Task: estimate the transition-state theory on rev-vdW-DF2//r2SCAN+rVV10 result for the reaction Hf(NMe2)4 → HfC8H24N4(H)* (in which the surface's O-H bond parts, with what it took from the surface in brackets; Hf(NMe2)4 = tetrakis(dimethylamido)hafnium) at a full inhibitor layer of benzenethiol (bound by PhSH + OH* → C6H5S* + H2O; 4.2 per nm²) on amorphous HfO2 with 6.7×10¹⁴ OH/cm² (1.19 nm² cell, gas at 10 Pa) (remark: not checked against measurements; an unconfirmed saddle; one patch of a glass that a learned potential made; other bonds change too; with estimated vibrations).
Answer: Arrhenius parameter Ea for the rate constant from the adsorbed state at 250 °C 2.54 eV, log10 k_fwd (k_fwd in s⁻¹, adsorbed reactant) at 250 °C -14.6 and log10 of the forward turnover frequency in s⁻¹ at 250 °C, neglecting the reverse reaction -24.0

Task: estimate the r2SCAN result for an In atom (bonded to 5 O and 1 H; to 5 O without the defect; 2.01 Å from the defect) at an O vacancy holding two H (charge +2; as one H on metal and a hydroxyl; the missing O was bonded to 1 In, 2 Ga and 1 Zn; nearest metals Ga at 1.7 Å, Ga at 2.2 Å, In at 2.4 Å, Zn at 2.5 Å and Zn at 3.6 Å) in amorphous In-Ga-Zn oxide (In:Ga:Zn = 1:2:1) (remark: not checked against measurements; a learned potential made the glass; without the cell's charged background, about 0.2 eV higher per unit of positive charge; with the core hole its sign may differ).
Answer: In 1s binding energy shift without final-state effects, relative to the In average in the defect-free film -0.07 eV and initial-state In 1s core-level binding energy shift relative to the same atom in the defect-free structure 0.32 eV

Q: What does transition-state theory on r2SCAN+rVV10 give for tetrakis(dimethylamido)hafnium adsorbed on a full inhibitor layer of butylphosphonic acid (bound by BuPO3H2 → PC4H10O3* + ½ H2; 5.4 per nm²) on clean (110) surface of tungsten (1.48 nm² cell, gas at 10 Pa) (remark: not checked against measurements; with estimated vibrations)?
A: The log10 of the fractional coverage of physisorbed or chemisorbed intact molecules in equilibrium with the gas at 250 °C, not counting reactions is -9.4.

Q: What does r2SCAN+rVV10 give for the etch step (*Si)2(*SiBr)SiBr + Br2(g) → (*Si)(*SiBr)SiBr2 + *SiBr (Br2 breaking the Si-Si back bond) on silicon (100)-(2×1) with a single bromine on each dimer atom (1.18 nm² cell)?
A: The zero-point vibrational energy correction to the barrier from the adsorbed state is -0.02 eV, the ZPE(TS) − ZPE(separated reactants) is -0.01 eV, the zero-point energy contribution to the adsorption energy prior to reaction is 0.01 eV and the ZPE(product) − ZPE(separated reactants) is 0.02 eV.

Q: What does rev-vdW-DF2 give for the reaction NiO(Cp)* → Ni(Cp)* + O* on Ni(111) (remark: this method puts whole depositions too far uphill)?
A: The energy change of the surface reaction, each species adsorbed on its own is -0.06 eV.

Q: What does HSE06 give for Ga on Si's site in beta-Si3N4 (P63/m) (net spin 1 μB at charge 0 and 0 μB at charge -1)?
A: The mass-weighted lattice relaxation ΔQ between the 0 and -1 charge states is 1.23 amu^½ Å and the maximum atomic displacement between charge states 0 and -1 is 0.10 Å.

Task: estimate the binary-encounter-Bethe (BEB) theory on Hartree-Fock orbitals with an ωB97M-V threshold result for gaseous VCl3(OEt) (name: trichloro(ethoxo)vanadium) (remark: not checked against measurements; Hartree-Fock's electronic state may differ from DFT's).
Answer: total electron-impact ionization cross section at 70 eV 17.9 Å², total electron-impact ionization cross section at 100 eV 17.6 Å², total electron-impact ionization cross section at 200 eV 14.2 Å², total electron-impact ionization cross section at 500 eV 8.47 Å² and total electron-impact ionization cross section at 1000 eV 5.16 Å²

Task: estimate the r2SCAN + T-matrix and Boltzmann transport result for Mg at an interstitial site (Mg_i) in cubic diamond (carbon) (charge +2, no free-carrier scattering, 1e20 defects/cm³) (remark: this method missed its lab check on dopants that give free carriers).
Answer: κ_lat at 300 K with boundary scattering (L = 20 nm) 53.9 W/m·K, κ_lat at 300 K with boundary scattering (L = 100 nm) 122 W/m·K and κ_lat at 300 K with boundary scattering (L = 1000 nm) 229 W/m·K

Q: What does LAK + Landauer transport give for C at the Σ9 (114)[1-10] symmetric tilt grain boundary in fcc Cu (interstitial, 0.92 solute atoms per nm²) (remark: the same calculation in r2SCAN missed its lab check on pure metals' clean boundaries; a lower structure may exist; may not be converged)?
A: The solute contribution to the specific grain boundary resistance is 0.114 fΩ m², the specific resistance is 0.236 fΩ m², the average probability of electron reflection is 21.1 % and the specific Landauer conductance (per unit area) is 0.8912 ×10¹⁵ S/m².

Q: What does PBEsol ΔSCF on r2SCAN+rVV10 geometries give for an F atom (bonded to Hf, and to Si of the surface) of intact adsorbed HfF4 on dehydrated amorphous SiO2 with strained, exposed Si sites and 1.4 free OH/nm² (coverage 0.69 per nm²) (remark: not checked against measurements; one small patch, and a learned potential made the glass; the surface is metastable, as it has a lower form; partly dissociated, with a bond stretched by over 18%; at best metastable, as a reacted form is lower)?
A: The F 1s core-level shift with respect to Hf-bound F in gaseous HfF4 is 0.07 eV.

Task: estimate the RPBE//rev-vdW-DF2 result for the reaction Mo(CO)6(g) + Si2H6(g) → MoSi2(s) + 6 CO(g) + 3 H2(g) (remark: this method missed its lab check, putting depositions too far uphill).
Answer: ΔE_rxn (electronic) 3.03 eV, free energy of reaction, ΔGr, at 200 °C and a partial pressure of 1 bar for each gas -1.67 eV, free energy of reaction, ΔGr, at 300 °C and a partial pressure of 1 bar for each gas -2.56 eV and free energy of reaction, ΔGr, at 400 °C and a partial pressure of 1 bar for each gas -3.44 eV

Task: estimate the B2GP-PLYP-D3(BJ)//ωB97X-D3(BJ) result for gaseous BBr2I (name: dibromoiodoborane) (remark: not checked against measurements).
Answer: vertical electron affinity 0.47 eV, adiabatic electron affinity (AEA) 0.99 eV and anion vertical electron detachment energy (VEDE) 1.90 eV